Calculated properties

Task: estimate the PET-OMat-S (machine-learned potential) result for PrAuAl3 (space group I4mm).
Answer: mean atomic volume 20.7 Å^3/atom

Q: What does PBEsol give for Co1 Cu1 Pd1 Pt1 (space group Pmmm) (remark: doubtful)?
A: The average Fermi velocity is 2.319 10⁵ m/s.